First-principles data

Formula	Space group	Functional	Remark	Result
LuTbMn₄	F4̄3m	DFT (PBE)	doubtful	computed band gap E_g 0.00 eV
PbSiC2	R3m	DFT (r2SCAN)	doubtful: it includes the strain energy of another functional's geometry	enthalpy of formation 0.76 eV/atom